VMo4 in C2/m, (001) surface, 5.3 Å film by HSE03 => N(E) within ~0.2 eV of EF 0.726 states/eV per atom